DFT results

1. Mg5S2SeTe2 [Cm]: r²SCAN formation enthalpy -1.3 eV/atom